DFT results

GGA-PBEsol run on PdNiGe2 in Pmn21, no. 31, +2.4% uniaxial strain along [010] finished: maximum distance from Ge to its first-shell neighbors = 2.897 Å, average lateral strain = -0.990 %
GGA-PBEsol run on Ni2GeSi in Pmc21, +3% uniaxial strain along [100] finished: maximum distance from Ge to its first-shell neighbors = 2.428 Å, average lateral strain = -1.283 %
GGA-PBEsol run on GeMoO5 in Pmn21, -1.5% uniaxial strain along [010] finished: maximum distance from Ge to its first-shell neighbors = 2.190 Å, average lateral strain = 0.198 %
GGA-PBEsol run on PdNi3Ge4 in Pm, -3% uniaxial strain along [100] finished: maximum distance from Ge to its first-shell neighbors = 2.807 Å, average lateral strain = 1.194 %
GGA-PBEsol run on FeGe2 (iron digermanide) in Fmmm, no. 69 finished: maximum distance from Ge to its first-shell neighbors = 3.115 Å
GGA-PBE run on Si2GeSn in Pmm2 finished: maximum distance from Ge to its first-shell neighbors = 2.629 Å
GGA-PBE run on ordered Ge0.375Si0.625 in Pm, no. 6, -0.8% uniaxial strain along [100] finished: maximum distance from Ge to its first-shell neighbors = 2.487 Å, average lateral strain = 0.140 %
GGA-PBE run on SnSi3CGe3 in Cm, no. 8, -0.75% biaxial strain in the (001) plane finished: maximum distance from Ge to its first-shell neighbors = 2.666 Å, out-of-plane strain ε_⊥ for the (001) orientation = 0.591 %
GGA-PBEsol run on ordered Ge0.8Si0.2 in Imma, no. 74, -2.25% biaxial strain in the (010) plane finished: maximum distance from Ge to its first-shell neighbors = 2.438 Å, out-of-plane strain ε_⊥ for the (010) orientation = 1.250 %
GGA-PBE run on ordered ZnGe0.5Si0.5N2 in P21, no. 4, +3% biaxial strain in the (100) plane finished: maximum distance from Ge to its first-shell neighbors = 1.903 Å, out-of-plane strain ε_⊥ for the (100) orientation = -1.706 %
GGA-PBE run on CuCo2Ge2 in Pmma, no. 51, +1.6% biaxial strain in the (100) plane finished: maximum distance from Ge to its first-shell neighbors = 2.681 Å, out-of-plane strain ε_⊥ for the (100) orientation = -1.024 %
GGA-PBE run on PtCoGeSi in Pmc21, no. 26 finished: maximum distance from Ge to its first-shell neighbors = 2.861 Å
GGA-PBE run on PtGe2 (platinum digermanide) in Pnnm, no. 58 finished: maximum distance from Ge to its first-shell neighbors = 2.568 Å
GGA-PBE run on Sn3Ge3Si4 in Imm2 finished: maximum distance from Ge to its first-shell neighbors = 2.641 Å
r2SCAN meta-GGA run on Sc2GeHfO7 in Cm, no. 8, +1% biaxial strain in the (001) plane finished: maximum distance from Ge to its first-shell neighbors = 1.797 Å, out-of-plane strain ε_⊥ for the (001) orientation = -0.938 %
GGA-PBEsol run on GeTeSe4 in Cmmm, no. 65, at 1.5 GPa finished: maximum distance from Ge to its first-shell neighbors = 2.585 Å, (V − V_0)/V_0 = -2.582 %
DFT-LDA run on Ge2SiN4 in P21/m, no. 11, +0.8% biaxial strain in the (001) plane finished: maximum distance from Ge to its first-shell neighbors = 1.850 Å, out-of-plane strain ε_⊥ for the (001) orientation = -0.630 %
GGA-PBEsol run on Ge2Si in Imm2, no. 44, at 2 GPa finished: maximum distance from Ge to its first-shell neighbors = 2.434 Å, (V − V_0)/V_0 = -2.411 %
DFT-LDA run on ordered Ge0.5Si2.5N4 in Pm, no. 6, -1.5% biaxial strain in the (100) plane finished: maximum distance from Ge to its first-shell neighbors = 1.820 Å, out-of-plane strain ε_⊥ for the (100) orientation = 1.166 %
r2SCAN meta-GGA run on ordered MoSi0.5Ge1.5 in Pm, no. 6, at 10 GPa finished: maximum distance from Ge to its first-shell neighbors = 3.022 Å, (V − V_0)/V_0 = -4.864 %
GGA-PBEsol run on TiGeSi in Fdd2, no. 43, +0.8% biaxial strain in the (001) plane finished: maximum distance from Ge to its first-shell neighbors = 2.830 Å, out-of-plane strain ε_⊥ for the (001) orientation = -0.165 %
GGA-PBE run on Ti2GeSi3 in C222, +2.4% uniaxial strain along [001] finished: maximum distance from Ge to its first-shell neighbors = 2.900 Å, average lateral strain = -0.173 %
GGA-PBE run on ordered Ge0.5Si0.5O2 in Cmmm, no. 65, -0.8% biaxial strain in the (001) plane finished: maximum distance from Ge to its first-shell neighbors = 1.935 Å, out-of-plane strain ε_⊥ for the (001) orientation = 0.464 %
r2SCAN meta-GGA run on Ge2Sb2S5 in Cm, -0.8% uniaxial strain along [001] finished: maximum distance from Ge to its first-shell neighbors = 3.321 Å, average lateral strain = 0.142 %
GGA-PBEsol run on GeTeO4 in Cmmm, no. 65, at 10 GPa finished: maximum distance from Ge to its first-shell neighbors = 1.941 Å, (V − V_0)/V_0 = -4.585 %
rev-vdW-DF2 run on ordered GeS0.25Se0.75 in Pmm2, no. 25, at 1.5 GPa finished: maximum distance from Ge to its first-shell neighbors = 2.805 Å, (V − V_0)/V_0 = -3.936 %
GGA-PBEsol run on ordered MoTiSi1.5Ge0.5 in Pm, no. 6, -0.5% biaxial strain in the (001) plane finished: maximum distance from Ge to its first-shell neighbors = 3.012 Å, out-of-plane strain ε_⊥ for the (001) orientation = 0.475 %
GGA-PBE run on ordered GeS0.5Te0.5 in Cm, no. 8, -1.2% uniaxial strain along [100] (remark: doubtful: the result may have an error that comes from the set-up or the analysis) finished: maximum distance from Ge to its first-shell neighbors = 3.188 Å
GGA-PBE run on ordered Si1.5Ge1.5N4 in Pm, no. 6, +0.5% biaxial strain in the (001) plane finished: maximum distance from Ge to its first-shell neighbors = 1.873 Å, out-of-plane strain ε_⊥ for the (001) orientation = -0.365 %
GGA-PBEsol run on Ge2N2O in Cc, no. 9, +1% uniaxial strain along [010] finished: maximum distance from Ge to its first-shell neighbors = 1.861 Å
r2SCAN meta-GGA run on Si2GeO6 in C2, +1.6% biaxial strain in the (001) plane finished: maximum distance from Ge to its first-shell neighbors = 1.738 Å, out-of-plane strain ε_⊥ for the (001) orientation = -0.563 %
GGA-PBE run on monoclinic cobalt monogermanide, +1.5% biaxial strain in the (001) plane finished: maximum distance from Ge to its first-shell neighbors = 2.570 Å, out-of-plane strain ε_⊥ for the (001) orientation = -0.919 %